According to HSE06, tetragonal FePb2 (P4_2/mnm) (remark: not the ground state; doubtful: the cell isn't fully relaxed) has an enthalpy of formation of 0.4 eV atom⁻¹. At the r2SCAN level, rhombohedral CHfSeZr (R3m) shows an enthalpy of formation of -1.4 eV atom⁻¹. According to PET-MAD-S 1.6 (machine-learned potential), orthorhombic BeS2Zn (Pmn2_1) has an enthalpy of formation of -1.1 eV atom⁻¹. At the LDA level, Cd3Zn3SeOTe4 (Cm) (remark: doubtful: it includes the strain energy of another functional's geometry) shows an enthalpy of formation of -0.4 eV atom⁻¹. At the HSE06 level, hexagonal Au2C (P6_3/mmc) shows an enthalpy of formation of 1.6 eV atom⁻¹. At the LDA level, rhombohedral InO3Sb (R3c) (remark: doubtful: it includes the strain energy of another functional's geometry) shows an enthalpy of formation of -1.7 eV atom⁻¹. According to HSE06, Heusler MgPd2Sb (remark: doubtful: it includes the strain energy of another functional's geometry) has an enthalpy of formation of -0.8 eV atom⁻¹. At the PET-OMat-S (machine-learned potential) level, monoclinic C3Cr2Ta2 (C2/m) shows an enthalpy of formation of -0.4 eV atom⁻¹. According to SCAN, tetragonal Al3Ir2Mg (P4/mmm) (remark: doubtful: it includes the strain energy of another functional's geometry) has an enthalpy of formation of -0.8 eV atom⁻¹. According to SCAN+rVV10, orthorhombic MoO4W (Imm2) (remark: doubtful: it includes the strain energy of another functional's geometry) has an enthalpy of formation of -1.6 eV atom⁻¹. At the PET-MAD-S 1.6 (machine-learned potential) level, tetragonal I4K2Te (I4/mmm) shows an enthalpy of formation of -1.2 eV atom⁻¹. According to mBEEF, trigonal CuMg3Ni2 (P-3m1) has an enthalpy of formation of -0.2 eV atom⁻¹.